According to PBEsol, a Br-on-Cl substitution in Ag2 Cl1 F2 in No. 70 (1 in 6) has a substitution energy E_sub of 0.11 eV.

At the r2SCAN50 level, Be substituting for Ga in β-GaSe in P63/mmc (6.25% Be) shows a calculated widest band gap in the vicinity of the Fermi level of 2.018 eV and a calculated HOMO-LUMO energy gap ΔEHL of 0.000 eV. In experiments on undoped GaSe (hexagonal, P63/mmc), the band gap is 2.04 eV.

According to PBEsol, the (100) face of Ni2 Si2 Yb1 in No. 139 (5.8 Å film) has a work function Φ of 4.09 eV.

According to HSE06, a neutral Ga-on-Ru antisite (14-fold site) in Ga1 Ru4 Zr3 in No. 166 (32-atom cell) has a N(E) within ~0.4 eV of EF of 0.282 states/eV per atom.

According to PBEsol, a neutral vacant Ge site in Ge1 Si1 in No. 91 (64-atom cell, Si-rich) has a formation enthalpy of 2.96 eV.

At the rev-vdW-DF2 level, an Ir-on-Pt substitution in Al3 Pt1 Y4 in No. 25 (1 in 4) shows a N(E) within ~0.4 eV of EF of 0.888 states/eV per atom.

At the r2SCAN+SOC level, a Cu-on-Ir substitution (site 2 of 2) in Ir6 Mo1 V1 in No. 187 (16.7% Cu) shows a N(E) within ~0.4 eV of EF of 0.660 states/eV per atom.

At the PET-MAD-S 1.6 (machine-learned potential) level, Te substituting for Sb (site 3 of 3) in Ga6PAs2Sb3 in P1 (1 in 6) shows a substitution energy E_sub of -0.09 eV.